* gaseous Mo(HCOO)(OH)F2: PBE0-D3(BJ)//ωB97X-D3(BJ) (remark: the singlet is spin-contaminated, so the true gap may be twice this) energy of the singlet relative to the triplet 38.1 kJ/mol
* the reaction H2O* → OH* + H* on Si-terminated CoSi2(111) precovered with 5.4 SiCl per nm², 1.12 nm² cell: rev-vdW-DF2 (remark: not checked against measurements) reaction energy (each species adsorbed separately) -0.45 eV
* a-InGaZnO$_4$ at a low density of 5.53 g/cm³, O atom (bonded to 3 In and 1 Zn; 3.61 Å from the defect) at interstitial H (charge +1; as a hydroxyl; nearest metals In at 2.6 Å, Zn at 2.7 Å, In at 2.8 Å, Ga at 3.0 Å and In at 3.1 Å): LAK on r2SCAN geometries (remark: such values missed their lab check; a learned potential made the glass) quadrupole coupling C_Q of ¹⁷O 2.54 MHz
* O$_2$Si, recoil event initiated on the oxygen sublattice, α-quartz structure, bonded to 2 Si, 180-atom cell at 0 K, kicked along [-0.02 0.02 0.01 -1], 43° from pointing at a bonded neighbour, on a line that passes 1.1 Å from the Si atom 1.2 Å ahead, one trajectory after a recoil of 22.6 eV: r2SCAN meta-GGA (remark: not checked against measurements) potential energy over the perfect crystal's (at the trajectory's highest frame) 17.95 eV